{"formula": "Σ3 (112)[1-10] symmetric tilt grain boundary in bcc Mo", "xc": "r2SCAN meta-GGA", "shortest Mo-Mo distance [Å]": 2.69}